With r2SCAN, we obtain for an O atom (bonded to 4 In at 2.08 to 2.54 Å) in amorphous In2O3 (defect-free, quenched sample 2) (remark: such values missed their lab check; a learned potential made the glass) a quadrupole coupling C_Q of ¹⁷O of -2.62 MHz and a field-gradient asymmetry η of 0.71.
Calculations on an O atom (bonded to 1 In and 3 Ga; to 1 In and 2 Ga without the defect; 3.41 Å from the defect) at an O vacancy (charge 0; the missing O was bonded to 1 In, 1 Ga and 2 Zn; nearest metals In at 1.7 Å, Ga at 1.7 Å, Zn at 2.4 Å, Zn at 2.8 Å and In at 3.6 Å) in amorphous InGaZnO$_4$ (a-InGaZnO$_4$) with LAK on r2SCAN geometries (remark: such values missed their lab check; a learned potential made the glass) yield a quadrupole coupling C_Q of ¹⁷O of 1.98 MHz.